B2 Co2 La1 (I4/mmm), neutral Co-site vacancy, 25 atoms per supercell, pure elements as reference by PBEsol -> formation enthalpy 3.41 eV
O1 Si3 Ti5 (P6_3/mcm), neutral O-site vacancy, 36 atoms per supercell, pure elements as reference by r²SCAN -> formation enthalpy 4.97 eV
Cd2SeTe (Pmm2), neutral Cd vacancy (site 3 of 6), 24-atom cell, from the pure elements by PET-OMat-S (machine-learned potential) (remark: doubtful: the cell, or its vacuum, may be too small for this result) -> formation enthalpy 2.25 eV
Cd5 Te7 Zn2 (R3m), neutral Cd-site vacancy (site 1 of 5), 42 atoms per supercell, pure elements as reference by r²SCAN -> formation enthalpy 2.77 eV
As4 Ca1 In2 Sr2 (P-1), neutral In-on-As antisite defect (next to 1 Ca, 3 In and 3 Sr), 36 atoms per supercell, pure elements as reference by AM05 (remark: doubtful: it includes the strain energy of another functional's geometry) -> formation enthalpy 1.76 eV
CaFe2Ni3 (P6/mmm), neutral Ca interstitial, 36-atom cell, from the pure elements by r2SCAN+rVV10 -> formation enthalpy 1.14 eV
Ge3 Se8 Sn1 (C2), neutral Ge-site vacancy (site 1 of 2), 36 atoms per supercell, pure elements as reference by LDA (remark: doubtful: it relaxed to a cell whose proportions differ from the given one's by over 8%) -> formation enthalpy 2.43 eV
Cs2 F5 Na1 Nb1 O1 (I4mm), neutral Cs-site vacancy, 30 atoms per supercell, pure elements as reference by LDA (remark: doubtful: it includes the strain energy of another functional's geometry) -> formation enthalpy 1.95 eV
F4 K2 Zn1 (I4/mmm), neutral F-site vacancy (2-fold site), 35 atoms per supercell, pure elements as reference by HSE06 (remark: doubtful: it includes the strain energy of another functional's geometry) -> formation enthalpy 6.06 eV
Al5 Co1 (I4/mcm), neutral Co self-interstitial, 24-atom simulation cell, Al-rich chemical potentials by optB86b-vdW (remark: doubtful: it includes the strain energy of another functional's geometry) -> formation enthalpy 1.00 eV
Cs2NbCl4I2 (I4/mmm), neutral I vacancy, 36-atom cell, from the pure elements by r2SCAN+SOC (remark: doubtful: it includes the strain energy of another functional's geometry) -> formation enthalpy 2.22 eV
Ga1 La1 Se2 (C2), neutral Ga-site vacancy, 32 atoms per supercell, pure elements as reference by PET-OMat-S (machine-learned potential) -> formation enthalpy 0.28 eV
Cl4 Fe1 (Cmmm), neutral Cl-site vacancy (1-fold site), 40-atom simulation cell, Fe-rich chemical potentials by r2SCAN+rVV10 (remark: doubtful: it includes the strain energy of another functional's geometry) -> formation enthalpy -1.16 eV
In3 N7 Sc2 Y2 (R3m), neutral In-site vacancy (site 1 of 3), 42 atoms per supercell, pure elements as reference by r²SCAN -> formation enthalpy 5.81 eV
Au1 Ca3 Ge2 In3 (P31m), neutral Au-on-Ge antisite defect, 27 atoms per supercell, pure elements as reference by AM05 (remark: doubtful: it includes the strain energy of another functional's geometry) -> formation enthalpy -0.23 eV
WMoPtAl9 (P312), neutral W-on-Al antisite (site 2 of 4), 36-atom cell, from the pure elements by optPBE-vdW -> formation enthalpy 1.05 eV